- non-crystalline HfO2 bearing 6.7 OH nm⁻², then with F in place of OH at 6.7 nm⁻², recoil ejection of HfF4 from the surface, E_kick = 11.78 eV away from the surface along its normal, on HfF4 as a whole incl. bridging ligands, single run, 2 Hf-O and 3 F-Hf anchoring bonds, Hf 1.90 Å below the topmost atom, 1.19 nm² cell, 0 K: r2SCAN molecular dynamics (remark: may be off, as the trajectory didn't conserve energy well; a learned potential made the glass) HfF4 displacement along the outward normal at t = 20.04 fs 0.57 Å, HfF4 displacement along the outward normal at t = 41.04 fs 1.06 Å, HfF4 displacement along the outward normal at t = 65.04 fs 1.52 Å, HfF4 displacement along the outward normal at t = 100.96 fs 2.02 Å, HfF4 displacement along the outward normal at t = 150.64 fs 2.51 Å, HfF4 displacement along the outward normal at t = 220.03 fs 3.00 Å